## P at the Σ17 (530)[001] symmetric tilt grain boundary in bcc Mo, substituting for Mo 0.5 Å from the boundary plane, one solute atom per 0.87 nm²
r2SCAN results
remark: this method missed its lab check
impurity segregation energy with respect to the substitutional position in bulk Mo (negative = attractive): -1.39 eV